[M08-HX] Mg3Cd3S4Se2 in P3m1, under biaxial strain of -3% in the (0001) plane: theoretical minimum vertical band gap = 4.399 eV
[MACE-MPA-0+D3(BJ) (machine-learned potential)] C16H10HgN4S4 in C2: formation energy = -0.02 eV per atom
[HLE16] SnC2N2S2 in P-1 (remark: doubtful): conduction-band effective mass = 2.02 m_e
[TM] cubic titanium(IV) carbide, uniaxial strain ∥ [110]: +1%, transverse dimensions constant: theoretical energy band gap = 0.00 eV
[rMS-RPBEl] CuPt-ordered In2AsSb: atomic volume = 32.5 Å3/atom
[r²SCAN-L] Ga2B3NAs4 in R3m: density of states N(E) averaged over approximately E_F ± 0.2 eV = 0.068 states/eV per atom
[vdW-DF3-opt2] CaPbZn2O2S2 in P3m1: conduction-band effective mass = 0.28 m_e
[vdW-DF3-opt1] Hg4AgAl3 in P4/mmm: density of states N(E) averaged over approximately E_F ± 0.2 eV = 0.359 states/eV per atom
[HSEsol] V6AlSn in P-3 (remark: doubtful: it includes the strain energy of another functional's geometry): energy relative to the ordered Pm-3 structure = -32.00 meV atom⁻¹
[DFT-r2SCAN] Cu3TaS3Te in R3m, uniaxial strain ∥ [1-100]: -2%: hole effective mass (harmonic mean over directions) = 0.619 m_e, E(ε) − E(0) = 1.747 meV atom⁻¹, uniaxial stress (tension positive) = -1.158 GPa
[DFT-r2SCAN] Ni5Al2In in Cmmm: formation energy = -0.36 eV per atom
[HSE06+D3(BJ)] C4F4S3 in P-1: theoretical energy band gap = 3.58 eV